Computed values

Crystal, Symmetry, Method, Bulk modulus K [GPa]
Ca3Cd6BiSb2, C2/m, PET-OMat-S (machine-learned potential), 39
ordered Al0.5In0.5O, #107, MACE-MPA-0 (machine-learned potential), 99
AlZn2Pt, #194, PET-OMat-S (machine-learned potential), 118
ordered Ga0.625Al0.375Sb, #156, PBEsol, 53
CoNiGeSi3, R3m, PBEsol, 160
Sn4Mn, #69, PBEsol, 59
HfZnF6, #148, PBEsol, 6
KCsTe, #166, LDA, 14
ordered Cd0.5Mg0.5S0.5Se0.5, #115, PET-MAD-S 1.6 (machine-learned potential), 54
AuCaSb, #186, BEEF-vdW, 40
SrCaAg2P2, P-3m1, PET-MAD-S 1.6 (machine-learned potential), 61
ordered Sr0.5Ca0.5PbTe0.5Se0.5S, #6, PBEsol, 49